Formula & Case & Method & Remark & Minimum pseudocubic lattice parameter [Å] & Intermediate pseudocubic lattice parameter [Å] & Pseudocubic long-axis length [Å] \\
\hline
Y-substituted polar orthorhombic ZrO$_{2}$ with Y on 6.25% of cation sites and 1.56% of the O sites vacant to compensate it & film constrained in plane to the (001) net of the polar phase, biaxially strained by +3%, own lowest-energy orientation, alloy modeled by one Zr$_{30}$Y$_{2}$O$_{63}$ SQS & DFT (r2SCAN) & not checked against measurements & 5.006 & 5.240 & 5.454 \\
t-phase HfO$_{2}$ (space group P42/nmc) & epitaxial constraint: polar phase (001), biaxial strain +1%, orientation chosen by lowest energy for this phase & DFT (PBEsol) & not checked against measurements & 5.022 & 5.068 & 5.281 \\
monoclinic (P21/c) Hf0.5Zr0.5O2 with Ca on 6.25% of the cation sites and compensating vacancies on 3.12% of the O sites & clamped to the polar phase's (001) plane at -2% biaxial strain, in its own lowest orientation, one quasi-random Hf15Zr15Ca2O62 cell & DFT (PBEsol) & not checked against measurements & 4.939 & 5.144 & 5.376 \\
layer-doped t-HfO$_{2}$ (P42/nmc, Y cation fraction 6.25%, adjacent cation planes parallel to the polar phase's ac plane filled in succession, charge compensated by vacancies on 1.56% of the O sublattice) & fully relaxed Hf$_{30}$Y$_{2}$O$_{63}$ supercell & DFT (PBEsol) & the tetragonal cell is distorted, and is tetragonal only on average & 5.074 & 5.080 & 5.154 \\
monoclinic (P21/c) ZrO2 with S on 6.25% of the anion sites & fully relaxed Zr$_{32}$O$_{60}$S$_{4}$ supercell & hybrid DFT (HSE06) & not checked against measurements & 5.206 & 5.251 & 5.294 \\
Al:ZrO$_{2}$ in the antipolar Pbca phase, 6.25 cation% Al, with compensating V_O on 1.56% of O sites & film constrained in plane to the (001) net of the polar phase, biaxially strained by +2%, own lowest-energy orientation, alloy modeled by one Zr$_{30}$Al$_{2}$O$_{63}$ SQS & DFT (r2SCAN) & not checked against measurements & 4.948 & 5.155 & 5.382 \\
antipolar orthorhombic (Pbca) HfO2 with Al on 12.5% of the cation sites and compensating vacancies on 3.12% of the O sites, with the dopants filling adjacent cation planes in turn, normal to the polar phase's c axis & fully relaxed Hf$_{28}$Al$_{4}$O$_{62}$ supercell & r2SCAN+rVV10 & not checked against measurements & 4.959 & 5.002 & 5.170 \\
Yb:HfO$_{2}$ in the antipolar Pbca phase, 12.5 cation% Yb, with compensating V_O on 3.12% of O sites & σ = 0, single SQS configuration, Hf$_{28}$Yb$_{4}$O$_{62}$ & DFT (PBEsol) & not checked against measurements & 5.031 & 5.097 & 5.232 \\